Within WC, AgAsO3 (R3m) is found to have an enthalpy of formation of -0.4 eV atom⁻¹.
Within PBE, LiAlO2 (Cmmm) is found to have a softest optical mode frequency at q = 0 (negative if unstable) of 106.7 cm-1.